crystal & space group & case & theory & remark & result \\
\hline
Sn-doped layered hexagonal ZnO with charge-compensating cation vacancies (Sn on 2.08%, vacancies on 2.08% of cation sites), layers held flat & - & stress-free, one quasi-random Zn46SnO48 cell & r2SCAN+rVV10 & not checked against measurements & a 3.411 Å; lattice constant c 4.474 Å \\
Sb_6 supported on β-Si3N4 (10-10) with 4.5 NH2 per nm² and 4.5 NH per nm² & - & lowest form found, unreacted with the surface & PBEsol & the same calculation in r2SCAN+rVV10 missed its lab check & energy gain per atom on clustering of isolated adatoms (positive if clustering is favourable) 2.08 eV; E_detach (one atom to an isolated adatom) 2.68 eV; Eb = (E_slab + n E_atom − E_cluster/slab)/n 2.64 eV; dissociation energy into adsorbed 4-atom and 2-atom clusters 0.99 eV; dissociation energy into adsorbed 3-atom and 3-atom clusters 1.63 eV \\
aqueous cleavage of the Si-O bond of Si(OH)F2-OH by F⁻ with NH4⁺ & - & 3 further explicit waters, etchant at 1 mol/L, its parts already together, associative path & ωB97M-V/SMD//B3LYP-D4 & this method missed its lab check; the change with temperature is unreliable & Gibbs free energy barrier at 80 °C (largest rise from the reactants or any preceding minimum) 55.8 kJ/mol; log10 of the reaction rate per bond in 1/s from the Eyring equation at 80 °C with the preassociated etchant complex at 1 M 4.6 \\
F-precovered Ir(211) (14.6 F per nm²) with adsorbed BH2 & - & 1.09 nm² cell & r2SCAN+rVV10//rev-vdW-DF2 & the same calculation in rev-vdW-DF2 missed its lab check on clean surfaces; the layer rearranges into a higher form than its reference, and a lower one may exist; the layer has a lower arrangement that the search missed & formation energy ΔEf with respect to gaseous BH3 and H2 -2.36 eV \\
monoclinic hafnium oxide & P21/c, monoclinic & Al_Hf-Y_Hf complex, charge -1, spin 1/2, about C1 symmetry, nucleus: Hf with 7 O at 2.02 to 2.31 Å, 2.14 Å from the atom with the most spin & r2SCAN on HSE06 geometries & this charge is never the stable one; the isotropic part lacks core polarization & isotropic component of the ¹⁷⁷Hf hyperfine tensor -20.4 MHz; ¹⁷⁷Hf anisotropic hyperfine parameter b (A∥ = a + 2b) 0.88 MHz \\
amorphous In-Ga oxide (In:Ga = 1:2) & - & O atom (bonded to 1 In and 2 Ga; 3.34 Å from the defect) at an O vacancy (charge +2; the missing O was bonded to 1 In and 2 Ga; nearest metals Ga at 1.7 Å, Ga at 2.0 Å, In at 2.5 Å, Ga at 3.0 Å and Ga at 3.0 Å) & r²SCAN & not checked against measurements; a learned potential made the glass; without the cell's charged background, about 0.2 eV higher per unit of positive charge; with the core hole its sign may differ & initial-state ΔBE(O 1s) vs. the O mean in the defect-free film 0.49 eV; initial-state O 1s core-level binding energy shift relative to the same atom in the defect-free structure -0.13 eV \\
antisite rhodium on the aluminum sublattice of RhAl at 2.2 Å depth from the Al/Rh-terminated (110) surface & - & - & r2SCAN+rVV10 on rescaled rev-vdW-DF2 geometries & the same calculation in rev-vdW-DF2 missed its lab check on pure metals & energy to replace one aluminum atom with rhodium using the elemental solids as reservoirs 3.28 eV; segregation energy E_seg with respect to the same type of site at a depth of 4.3 Å (negative if this site is favoured) -0.09 eV \\
(2×1)-reconstructed Si0.5Ge0.5(100) with each dimer atom capped by a single H & - & Zn atom (in C2H5Zn; bonded to C, and to Si of the surface) of the adsorbed product of the step Si-H* + ZnEt2 → Si-ZnEt* + C2H6, coverage 0.82 per nm² & r2SCAN on r2SCAN+rVV10 geometries & one random arrangement of the alloy; the product may have lower forms & net Bader charge of the zinc atom in the ground state 0.49 e; Bader charge of Zn with the core hole (hole charge included) 0.80 e; change in adsorbate Bader electron population from the ground state to the core-hole state (overestimates electron transfer) 0.55 \\
amorphous mixed oxide of indium, gallium and zinc in the atomic proportions 1:3:6 & - & Zn atom (bonded to 4 O; 3.61 Å from the defect) at an O vacancy (charge 0; the missing O was bonded to 1 Ga and 2 Zn; nearest metals Zn at 1.3 Å, Ga at 1.6 Å, Ga at 2.8 Å, Zn at 2.9 Å and Zn at 3.4 Å) & r²SCAN & not checked against measurements; a learned potential made the glass; with the core hole its sign may differ & initial-state ΔBE(Zn 1s) vs. the Zn mean in the defect-free film 0.43 eV; initial-state Zn 1s core-level binding energy shift relative to the same atom in the defect-free structure 0.08 eV \\
near-interface V_As–Cl defect at Al2O3 on the cation-terminated In0.5Ga0.5As(001) surface & - & 2.0 Å into the In0.5Ga0.5As from interface 1, the upper cation-terminated (001) face of In0.5Ga0.5As against Al2O3 & HISS & one site in one model; shallow levels aren't counted & thermodynamically stable charge state for EF at the In0.5Ga0.5As valence band maximum 2 e; q (EF at In0.5Ga0.5As CBM) 0.00 e \\
HF-mediated Si–O bond scission in aqueous SiF3-OZr(OH)3 (a molecular model of zirconium silicate) & - & 3 further explicit waters, etchant at 1 mol/L, associative path & ωB97M-V/SMD//B3LYP-D4 & this method missed its lab check; includes the metal's uptake of water; the metal may hold too few waters; forms with a further bridge, which can be much lower, were left out & Gibbs energy change ΔG for forming the prereaction complex from the separated reactants at 25 °C -46.0 kJ/mol; ΔG of TS1 for Si-F bond formation at 25 °C with respect to the separate reactants -35.0 kJ/mol; Gibbs free energy at 25 °C of adduct intermediate Int1 referenced to the infinitely separated reactants -61.8 kJ/mol; ΔG‡ of TS2 (2 H transfers) measured from the separated reactants at 25 °C -17.2 kJ/mol; Gibbs free energy of the second intermediate (adduct) relative to the separated reactants at 25 °C -44.6 kJ/mol; free-energy change at 25 °C on going from the isolated reactants to the third transition state (formation of the Si-O bond) -31.5 kJ/mol \\
Ru (ruthenium) & P63/mmc, hexagonal & substitutional Mn-Mn pair on Ru sites, 96-site supercell, 4.69 Å apart, on lattice sites 4.69 Å apart, sharing 2 host neighbours, antiparallel moments & r²SCAN & - & excess relaxation volume of the pair over the two separated defects combined 0.0 Å³; maximum host-atom displacement 0.01 Å; partial charge on manganese from Bader analysis 0.69 e; closest Mn-Ru contact 2.65 Å; off-center displacement of Mn 0.00 Å \\
gas-phase reaction ZrCl4 + HBr → ZrBrCl3 + HCl & - & - & transition-state theory with Eckart tunneling on r2SCAN-D4//ωB97X-D3(BJ) & the same calculation in ωB97M-V missed its lab check on rates & log10 k_HPL at 100 °C (k in cm³/molecule/s) -14.4; log10 k_HPL at 200 °C (k in cm³/molecule/s) -14.0; log10 k_HPL at 300 °C (k in cm³/molecule/s) -13.7; log10 k_HPL at 400 °C (k in cm³/molecule/s) -13.5 \\
pristine C54 TiSi2(001) & - & N atom (in C9H17N2Zr; bonded to 2 C and Zr) of reacted ZrCp(NMe2)3 (split into C9H17N2Zr (on Si and Ti) and C2H6N (on Ti)), coverage 0.64 per nm² & RPBE ΔSCF on r2SCAN+rVV10 geometries & its lab check passed, but had no case like this; the thin slab distorts; the surface is metastable, as it has a lower form; other products may be lower & EB(N 1s) (EF = 0, calibrated to one experimental line) 397.83 eV \\
the aqueous cleavage of the Si-Si bond of SiH2-Si on an edge of a ten-atom cage cut from silicon and capped with H, as on a (100) face (a cluster model of silicon) by HF2⁻ with NH4⁺ & - & 3 further explicit waters, etchant at 1 mol/L, its parts already together, associative path & ωB97M-V/SMD//B3LYP-D4 & this method missed its lab check; the change with temperature is unreliable; rough, as its top isn't a saddle; B3LYP-D4 and ωB97M-V disagree, so the saddle may be misplaced & Gibbs free energy barrier at 80 °C (largest rise from the reactants or any preceding minimum) 110.2 kJ/mol; log10 of the reaction rate per bond in 1/s from the Eyring equation at 80 °C with the preassociated etchant complex at 1 M -3.4 \\
orthorhombic antipolar Hf0.5Zr0.5O2 (space group No. 61, Pbca) containing gallium on 9.38% and vanadium on 9.38% of its cation sites & - & stress-free, one quasi-random Hf13Zr13Ga3V3O64 cell & r2SCAN+rVV10 & - & effective number of nearest neighbors of V 4.4; average bond length of V 1.844 Å; effective number of nearest neighbors of O 3.2; average bond length of O 2.081 Å \\
additional iridium atom in the amorphous Al2SiO5 matrix & - & charge +1, Fermi level at mid-gap, mean over cells' lowest sites & HSE06 on r2SCAN geometries & not checked against measurements; a learned potential made the glass & insertion energy relative to an isolated Ir atom -2.79 eV \\
gaseous GaH2(hmds) & - & name: (bis(trimethylsilyl)amido)dihydridogallium & ωB97M-V//ωB97X-D3(BJ) & not checked against measurements & IE_ad 7.98 eV; EA (adiabatic) 0.42 eV; anion VDE 1.48 eV \\
amorphous In-Ga-Zn oxide (In:Ga:Zn = 2:1:2) & - & Zn atom (bonded to 4 O; 3.62 Å from the defect) at an O vacancy holding one H (charge -1; as H on metal; the missing O was bonded to 1 In, 1 Ga and 1 Zn; nearest metals Ga at 1.8 Å, Zn at 1.9 Å, Zn at 2.5 Å, In at 2.7 Å and Ga at 3.6 Å) & LAK on r2SCAN geometries & such values missed their lab check; a learned potential made the glass; it may ionize in a larger cell; metals trap two of the electrons, and in HSE06 such forms are almost never as stable as charge +1 & electric quadrupole interaction constant C_Q(⁶⁷Zn) 20.1 MHz \\
Pd2In & Pnma, orthorhombic & (100) top surface, current in that plane and perpendicular to [010], single crystal with fully diffuse surfaces & r2SCAN + a Boltzmann size-effect model & not checked against measurements; its bulk resistivity comes from a calculation that missed its lab check & film resistivity ρ at t = 5 nm, T = 295 K 15.5 μΩ·cm; film resistivity ρ at t = 10 nm, T = 295 K 11.3 μΩ·cm; film resistivity ρ at t = 20 nm, T = 295 K 9.12 μΩ·cm \\
fluorinated bixbyite Y2O3(111) surface (3.1 bridging F/nm²) & - & C atom (in C2H3O2; bonded to 2 O and C) of reacted acetic acid (split into C2H3O2 (on Y) and H (on O)), coverage 0.52 per nm² & r2SCAN+rVV10 & other products may be lower & shortest C–O bond length 1.25 Å; maximum C–O bond length 1.29 Å; length of the C–C bond 1.50 Å; height z (z = 0 at the top heavy atom of the adsorbate-free surface) 1.1 Å \\
adsorbate-free (0001) surface of the α polymorph of Al2O3 & - & band of the Al-O stretch of O bonded to three Al and Hf (mixed with the Hf-O stretch of O bonded to Al and Hf; symmetric Hf-O stretch of O bonded to three Al and Hf; one mode per cell) at the reacting site after the step HfCl3* → HfCl2* + Cl* (earlier: HfCl4 dissociates at its bond to Cl), 1.4 nm² cell & PBEsol & such values missed their lab check in r2SCAN+rVV10; other bonds also changed, which the equation doesn't show; the product may have lower forms & harmonic wavenumber 737 cm-1 \\
Ta2AlC & P63/mmc & F migration by the interstitial mechanism, in the slowest direction, along [001] & r2SCAN + harmonic transition-state theory & not checked against measurements; one saddle of the network is mostly a move of host atoms, with an assumed prefactor & log10 of the diffusion coefficient in m²/s at 100 °C -115.9; log10 of the diffusion coefficient in m²/s at 400 °C -66.8; log10 of the diffusion coefficient in m²/s at 800 °C -44.1; diffusion Ea (local Arrhenius slope, 400 °C) 8.16 eV; common logarithm of the diffusion frequency factor D₀ in m²/s at 400 °C -5.8 \\
additional lithium atom in the amorphous Ta40W35Si25 matrix & - & relaxed from the largest voids, mean over sites & PBEsol on r2SCAN geometries & not checked against measurements; a learned potential made the glass; the glass settled further at some sites & heat of solution relative to bulk Li 0.78 eV \\